{"compound": "CdHg3S3Te", "space_group": "R3m", "method": "PET-OMat-S (machine-learned potential)", "E_f [eV atom⁻¹]": -0.23}
{"compound": "As2CdCoMgO8", "space_group": "P1", "system": "(001) in-plane biaxial strain of +0.8%", "method": "GGA-PBEsol", "a [Å]": 5.317, "b-axis length [Å]": 5.320, "cell length c [Å]": 6.757, "mass per unit volume [g/cm3]": 4.708, "average distance from each atom to its closest neighbor [Å]": 1.792, "shortest Mg–neighbor distance in the first coordination shell [Å]": 1.975}
{"compound": "Al2As2In3Sb3", "space_group": "Cm", "method": "PET-OMAD-S (machine-learned potential)", "average volume per atom [Å3/atom]": 29.6}
{"compound": "Cd6HgSe5Te2", "space_group": "R3m", "method": "TM", "remark": "doubtful: it includes the strain energy of another functional's geometry", "E_f [eV atom⁻¹]": -0.41}
{"compound": "CdPb3Sn2Te6", "space_group": "C2/m", "system": "at a pressure of 1.5 GPa", "method": "MACE-MPA-0 (machine-learned potential)", "average volume per atom [Å3/atom]": 32.2}
{"compound": "KS3", "space_group": "C2", "method": "LDA", "average electron effective mass [m_e]": 1.39}
{"compound": "MgTa2S4", "space_group": "Imm2", "system": "at 4 GPa", "method": "HSE", "maximum first-shell bond length around magnesium [Å]": 2.569, "change in cell volume [%]": -3.570}
{"compound": "Co2CuTa", "space_group": "Fm-3m", "method": "GGA-PBEsol", "bulk modulus K [GPa]": 244}